Simulation summary

Sc4NS (space group C2/m), P dopant on a S site, substitution level 1/6
functional: r2SCAN+SOC
density of electronic states g(E) within roughly 0.4 eV on either side of the Fermi level: 0.621 states/eV per atom